Simulation summary

Si2GeC3 in Cm, Cm order with 36% unlike pairs
functional: GFN1-xTB (tight binding)
remark: doubtful: it includes the strain energy of another functional's geometry
E − E(Cm order, 50% unlike pairs): 5.726 meV/atom

Ga3Al5As8 in P1
functional: PET-MAD-S 1.6 (machine-learned potential)
E − E(Cm order, 50% unlike pairs): 0.362 meV/atom